Compound  Space group  Theory  Result
rhombohedral Pu$_{3}$PN$_{3}$  R-3  hybrid DFT (HSE06)  calculated band gap 0.78 eV
tetragonal ScVGe  P4/nmm  DFT (r2SCAN)  d ln M/d ln V 0.26; K 121 GPa